Calculated properties

- SnZnO2 (P4mm): r²SCAN+D3(BJ) (remark: doubtful) hole mass (harmonic mean over directions) 1.645 m_e
- tetragonal Cu2Nd2Mg (P4/mbm), (001) plane strained biaxially by -0.8%: DFT (PBEsol) (remark: doubtful) density of states within about 0.2 eV of the Fermi level 3.936 states/eV per atom, energy relative to the unstrained cell 25.71 meV/atom
- trigonal HfSiC2 (P3m1), 38% unlike-species pairs, P3m1 ordering: HSE06@PBE theoretical band gap 1.39 eV
- HfZrC2 (P4/mmm), -3.6% uniaxial strain along [001]: DFT (PBEsol) lowest optical phonon at the zone centre (negative if imaginary) 198.6 cm⁻¹